Simulation summary

crystal, space group, system, method, change in volume [%]
Mg2Cd4S3Se3, P3m1, at 8 GPa, r²SCAN, -10.65
SnSi2CGe2, P3m1, under 2 GPa pressure, rev-vdW-DF2, -2.752
EuCo2Al9, P6/mmm, under 15 GPa pressure, PBE, -12.42
PbSiCSn, P3m1, under 8 GPa pressure, rev-vdW-DF2, -8.760
delafossite PdCoO2, R-3m, at 6 GPa, PBE, -2.824
NbReS2Te2, P-6m2, under 2 GPa pressure, PBE+D3(BJ), -3.804
ZrTi5, P-6m2, at 5 GPa, PBEsol, -3.974
KCo2In9, P6/mmm, under 1 GPa pressure, PBE, -1.962